Calculations on gaseous GeH2(tBu) (name: (tert-butyl)dihydridogermanium) with binary-encounter-Bethe (BEB) theory on G0W0 levels//ωB97X-D3(BJ) (remark: not checked against measurements) yield a total electron-impact ionization cross section at 70 eV of 16.5 Å², a total electron-impact ionization cross section at 100 eV of 15.7 Å², a total electron-impact ionization cross section at 200 eV of 12.0 Å², a total electron-impact ionization cross section at 500 eV of 6.85 Å² and a total electron-impact ionization cross section at 1000 eV of 4.10 Å². With binary-encounter-Bethe (BEB) theory on G0W0 levels//ωB97X-D3(BJ), we obtain for gaseous FeCl(CO)3 (name: tricarbonylchloroiron) (remark: not checked against measurements; a ground state's spin is unsure) a total electron-impact ionization cross section at 70 eV of 15.7 Å², a total electron-impact ionization cross section at 100 eV of 16.1 Å², a total electron-impact ionization cross section at 200 eV of 13.9 Å², a total electron-impact ionization cross section at 500 eV of 8.82 Å² and a total electron-impact ionization cross section at 1000 eV of 5.53 Å².